{"compound": "hydroxylated wurtzite-phase ZnO(10-10) carrying 3.0 terminal and 3.0 bridging OH with 3.0 co-adsorbed H2O per nm²", "system": "F atom (in C5HF6O2; bonded to C; one of 6 alike) of reacted hexafluoroacetylacetone (enol) (split into C5HF6O2 (on Zn) and H (on O)), coverage 0.75 per nm²", "method": "r2SCAN+rVV10", "remark": "other products may be lower", "F-C bond distance [Å]": 1.35, "perpendicular height above the outermost heavy atom of the adsorbate-free substrate [Å]": 2.8}